DFT results

Ba2CaAl2P4 (space group P-1), lutetium substituting for calcium (LuCa), substituted fraction x = 1/4
functional: BLYP
remark: doubtful: it includes the strain energy of another functional's geometry
energy of substitution: 0.3 eV

PtAuCuIn (space group I-4m2), Fe substituting for Pt, 1 in 8
functional: HSE06 hybrid DFT
energy of substitution: 1.6 eV

Al2Ge2O7 (space group P21/m), indium substituting for germanium (InGe) (site 1 of 2), substituted fraction x = 1/8
functional: MACE-MPA-0 (machine-learned potential)
energy of substitution: 1.3 eV

Ca2Al2Se5 (space group P-3m1), zinc substituting for aluminum (ZnAl), substituted fraction x = 1/8
functional: DFT-LDA
remark: doubtful: it includes the strain energy of another functional's geometry
energy of substitution: 1.4 eV

Ge2Sb4Se3Te5 (space group Cm), bismuth substituting for tellurium (BiTe) (site 5 of 5), substituted fraction x = 1/15
functional: HSE06 hybrid DFT
remark: doubtful: it includes the strain energy of another functional's geometry
energy of substitution: 0.5 eV

Cu2Sb-type MnAlGe (space group P4/nmm), lithium substituting for germanium (LiGe), substituted fraction x = 1/8
functional: r2SCAN meta-GGA
energy of substitution: 1.2 eV

Cu2SiS3 (space group Fdd2), tellurium substituting for sulfur (TeS) (site 3 of 3), substituted fraction x = 1/12
functional: MACE-MPA-0 (machine-learned potential)
energy of substitution: 1.0 eV

1T-NbS2, zinc substituting for niobium (ZnNb), substituted fraction x = 1/9
functional: rVV10
energy of substitution: 2.5 eV

Sr2RhGa (space group R3m), Sn substituting for Ga, 1 in 7
functional: r2SCAN meta-GGA
energy of substitution: 0.2 eV

SrVNiAs2 (space group I-4m2), copper substituting for nickel (Cu_{Ni}), substituted fraction x = 1/5
functional: PET-OMat-S (machine-learned potential)
energy of substitution: 0.4 eV

Ta2VMoC2 (space group P3m1), zirconium substituting for vanadium (Zr_{V}), substituted fraction x = 1/4
functional: r2SCAN+rVV10
remark: doubtful: it includes the strain energy of another functional's geometry
energy of substitution: 0.0 eV

ZrMn6GaGe5 (space group P-6m2), Si substituting for Ge (site 4 of 4), 1 in 15
functional: MACE-MPA-0 (machine-learned potential)
energy of substitution: -0.1 eV

K8Na3Tl13 (space group R-3m), barium substituting for potassium (BaK) (12-fold site), substituted fraction x = 1/8
functional: DFT-LDA
remark: doubtful: it includes the strain energy of another functional's geometry
energy of substitution: -0.5 eV

V2Pt3 (space group I4/mmm), nickel substituting for platinum (Ni_{Pt}) (next to 8 Pt and 4 V), substituted fraction x = 1/15
functional: DFT (PBEsol)
energy of substitution: 0.6 eV

Sc5Si2Bi (space group Fmmm), Sb substituting for Si, 1 in 8
functional: r2SCAN+SOC
energy of substitution: -0.1 eV

Ca3ZnAl3Sn2 (space group P31m), antimony substituting for tin (SbSn), substituted fraction x = 1/12
functional: BEEF-vdW
remark: doubtful: it includes the strain energy of another functional's geometry
energy of substitution: -0.5 eV